Rh3PtAl4 (space group Pmmm) by HSE12s -> computed band gap 0.00 eV
Ga3AlSbP3 (space group Pm) by hybrid DFT (HSE06) -> computed band gap 1.03 eV
Al2Te3 (space group Cc) by hybrid DFT (HSE06) -> computed band gap 2.17 eV [expt.: Al2Te3 (phase not stated): band gap = 2.4 eV]
ordered Mg0.5Zn0.5O (space group Cmmm), 4.5 GPa by TASK -> computed band gap 3.85 eV [expt.: Mg0.5Zn0.5O (alloy): band gap = 4.5 eV (film)]
alpha-TiPt, +1.12% shear deformation between [100] and [010] by r2SCAN+rVV10 -> computed band gap 0.00 eV
ordered AlP0.5As0.5 (space group P-4m2), uniaxial ε_[001] = +2.4%, ε_⊥ = 0 by hybrid DFT (HSE06) -> computed band gap 1.89 eV
C15 MgZn2 by HISS -> computed band gap 0.00 eV [expt.: MgZn2 (phase not stated): band gap = 0 eV (metallic, no gap)]
SeO2 (space group Ama2) by HSE12 -> computed band gap 5.41 eV
MgCd5Se4Te2 (space group P31m) by hybrid DFT (HSE06) -> computed band gap 1.60 eV
RbZn4P2As (space group P4/mmm) by DD-r2SCANH -> computed band gap 1.11 eV
ZrRhCuSi2 (space group I-4m2) by LDA (VWN) -> computed band gap 0.00 eV
MgS (space group F-43m) by vdW-DF2 -> computed band gap 3.33 eV